First-principles data

At the optB86b-vdW level, MoS2 (5 ML, AbA BcB AbA CaC AcA stacking) (bottom-up stacking notation, uppercase anions) (remark: not checked against measurements; this method probably binds layers somewhat too strongly) shows an interlayer binding energy (per interface) of 25.26 meV/Å².